Simulation summary

- hexagonal GaN, manganese–hydrogen complex (Mn_Ga–Hᵢ), charge 0, spin 5/2, about C3v symmetry, nucleus: Ga with 4 N at 1.93 to 1.95 Å, 3.85 Å from the atom with the most spin, mean of 3 alike: PBEsol on HSE06 geometries ⁶⁹Ga quadrupole coupling constant 10.4 MHz, local spin population from Voronoi analysis 0.001 electrons
- β-Ga2O3 (space group C2/m), Zn on Ga's site next to interstitial Li, charge +1, spin 1/2, on the Ga site with 4 O at a mean 1.84 Å, about C1 symmetry, nucleus: Ga with 4 O at 1.81 to 1.90 Å, 1.9 Å from the atom with the most spin: HSE ⁶⁹Ga quadrupole coupling constant 29.9 MHz, asymmetry of the EFG tensor 0.57, local spin population from Voronoi analysis -0.004 electrons, net s-electron spin within the atom's projector augmented-wave sphere -0.003 electrons, atomic p spin population ρ_p (PAW sphere) -0.007 electrons, d contribution to the site's PAW-sphere spin magnetisation 0.003 electrons
- ZnGaInO₄ (space group P2/m, No. 10), rhodium dopant on a gallium site (Rh_Ga), Ga and Zn ordered in rows, charge -1, spin 1/2, about Cs symmetry, nucleus: Ga with 5 O at 1.87 to 2.15 Å, 5.51 Å from the atom with the most spin: HSE ⁶⁹Ga quadrupole coupling constant 7.74 MHz, asymmetry of the EFG tensor 0.61, local spin population from Voronoi analysis 0.001 electrons
- 2H-AlN, gallium–yttrium complex (Ga_Al–Y_Al), charge +1, spin 1/2, about C1 symmetry, nucleus: Ga with 4 N at 1.90 to 1.97 Å, part of the defect, 1.97 Å from the atom with the most spin: r2SCAN on HSE06 geometries ⁶⁹Ga quadrupole coupling constant 23.7 MHz, local spin population from Voronoi analysis -0.006 electrons
- theta-Al₂O₃, gallium–hydrogen complex (Ga_Al–Hᵢ), charge 0, spin 1/2, on the Al site with 4 O at a mean 1.77 Å, about C1 symmetry, nucleus: Ga with 4 O at 1.83 to 1.89 Å and 1 H at 1.97 Å, part of the defect, 1.97 Å from the atom with the most spin: PBEsol on HSE06 geometries (remark: this charge is never the stable one) ⁶⁹Ga quadrupole coupling constant 14.0 MHz, local spin population from Voronoi analysis 0.035 electrons
- low quartz (SiO₂), gallium–gallium complex (Ga_Si–Ga_Si), charge -1, spin 1/2, about C1 symmetry, nucleus: Ga with 4 O at 1.78 to 1.90 Å, part of the defect, 1.9 Å from the atom with the most spin: PBEsol on HSE06 geometries ⁶⁹Ga quadrupole coupling constant 28.4 MHz, local spin population from Voronoi analysis -0.006 electrons